Computed values

crystal; symmetry; case; theory; energy of a vacancy of the most electronegative element [eV]; change of the net moment by a vacancy [μB]
orthorhombic Rb2InAlH4; Pmma; neutral H monovacancy; DFT (r2SCAN); 0.96; 0.00
rhombohedral Ba2LuBiO6; R-3; neutral O monovacancy; DFT (r2SCAN); 2.99; 0.00
NaPd2O4; Pm; neutral O vacancy; DFT (PBEsol); 1.64; 0.00
orthorhombic Rb2InGaH4; Pmma; neutral H monovacancy; DFT (r2SCAN); 0.82; 0.00